{"compound": "CdPbGeAsP", "space_group": "P1", "method": "HSE06", "average volume per atom [Å³ per atom]": 25.0}
{"compound": "Sr3Cr2S6", "space_group": "R-3c", "method": "r2SCAN", "bulk modulus K [GPa]": 63}
{"compound": "AgBr₂", "space_group": "C2/m, No. 12", "method": "r²SCAN+rVV10", "shear modulus [GPa]": 9, "tensile modulus [GPa]": 23}
{"compound": "Ba₂Zn₂As₃", "space_group": "C2/m, No. 12", "method": "r2SCAN", "density ρ [g/cm^3]": 5.61, "energy relative to competing phases [meV per atom]": 21, "atomization energy per atom [eV per atom]": 3.19}
{"compound": "AsPO5", "space_group": "P212121", "method": "r²SCAN, of the electrons alone, at long wavelengths", "optical birefringence": 0.058, "refraction index": 1.760}
{"compound": "RhGe", "space_group": "Pnma", "method": "r2SCAN", "percentage of the positive CTE contribution offset by negative-Grüneisen modes at 300 K (r2SCAN) [%]": 2, "fully quasi-harmonic mean linear thermal expansivity at T = 300 K computed with r2SCAN [ppm/°C]": 12.0, "Young's modulus times the square of the r2SCAN mean linear thermal expansion coefficient at 300 K [J/(m³ K²)]": 21.0}
{"compound": "LaP₂", "space_group": "Cc, No. 9", "method": "r²SCANh", "calculated minimum vertical gap between the valence and conduction bands [eV]": 1.41, "density ρ [g/cm^3]": 4.79, "energy relative to competing phases [meV per atom]": -9, "experimental value": "density = 4.86 g/cm³ (high-temperature LaAs2 type, single crystal)"}
{"compound": "Sr₂TmTaO₆", "space_group": "P2₁/c, No. 14", "method": "HSE06", "remark": "4f levels left out", "calculated bandgap [eV]": 5.51}
{"compound": "CaCuAl₄", "space_group": "Cmcm, No. 63", "method": "r2SCAN", "intraband plasma energy at the r2SCAN level [eV]": 4.76, "electrical resistivity of a square nanowire 8 nm wide at 300 K (r2SCAN) [μΩ·cm]": 25.0, "phonon-limited resistivity at 77 K from the Ziman formula (r2SCAN) [μΩ·cm]": 1.96, "Drude relaxation time at 300 K (r2SCAN) [fs]": 14.1, "phonon-limited (1/ρ)(dρ/dT) at T = 300 K from r2SCAN [% per K]": 0.378, "ρ_max/ρ_min over crystal directions in r2SCAN": 2.50}
{"compound": "Ti8Tl4CN3", "space_group": "P-3m1", "method": "r2SCAN", "density ρ [g/cm^3]": 8.77, "energy relative to competing phases [meV per atom]": 9, "atomization energy per atom [eV per atom]": 5.22, "D(E_F) [per eV per atom]": 0.51}
{"compound": "Mg₄VO₅", "space_group": "I4/m, No. 87", "method": "HSE06", "calculated minimum vertical gap between the valence and conduction bands [eV]": 3.25}
{"compound": "BaGaBi2", "space_group": "C2/c", "method": "r²SCAN+rVV10", "density ρ [g/cm^3]": 7.97, "energy relative to competing phases [meV per atom]": 49, "atomization energy per atom [eV per atom]": 3.18, "D(E_F) [per eV per atom]": 0.43}
{"compound": "scheelite SrWO₄", "space_group": "I4₁/a, No. 88", "method": "r2SCAN", "average volume per atom [Å³ per atom]": 14.7}
{"compound": "KNbAs2O8", "space_group": "P21/c", "method": "r2SCAN", "average volume per atom [Å³ per atom]": 16.3}
{"compound": "Y₃Pd₂Au₃", "space_group": "P4/mmm, No. 123", "method": "r²SCAN+rVV10", "average volume per atom [Å³ per atom]": 20.3}
{"compound": "MgZn4Te5", "space_group": "I-4m2", "system": "(100) surface", "method": "r²SCAN+rVV10", "surface formation energy [J/m^2]": 0.44}